{"compound": "HfTiSiGe", "space_group": "Pm", "system": "(010) surface plane, 16.5 Å thick", "method": "LDA", "electronic DOS in a window of about ±0.2 eV centered on the Fermi energy [states/eV per atom]": 0.457}